NaW₃O₉ (#164), substrate: LaAlO3(001); r²SCAN; strain at the best simple match to cubic LaAlO3(001): 0.9 %; smallest cell that fits cubic LaAlO3(001) within 2%: 43 Å²
cadmium sulfate (#63); r²SCAN+D4; net magnetic moment: 0.00 μB/atom
NaCu₂Si (#166); r²SCAN; phonon-limited resistivity at 300 K: 10.9 μΩ cm
PbCrSe₂ (#63); r²SCAN; hole mass in the heaviest direction: 1.72 mₑ; holes' distance to the next band at their edge: 0.50 eV; electrons' least distance to the next band, among the states near their edge: 0.26 eV; holes' least distance to the next band, among the states near their edge: 0.00 eV
KMo₂SbO₈ (#2); r²SCAN; calculated least direct gap: 2.66 eV
HgAs₂O₆ (#162); DD-r²SCANH with spin-orbit coupling; calculated band gap: 3.54 eV
BaTh₂P₃ (#164); r²SCAN+rVV10; formation energy: -1.63 eV/atom
NaLi₂NbSe₄ (#12); r²SCAN+rVV10; net magnetic moment: 0.00 μB/atom
AlGeSbO₆ (#149); HSE; net magnetic moment: 0.00 μB/atom
actinium iodide (#63); r²SCAN+rVV10; formation energy: -1.84 eV/atom
KYO2 (R-3m); r²SCAN; density: 4.15 g/cm³; energy above competing phases: -141 meV/atom; cohesive energy: 5.68 eV/atom
SrSbSeF (#129); r²SCAN+rVV10; formation energy: -2.25 eV/atom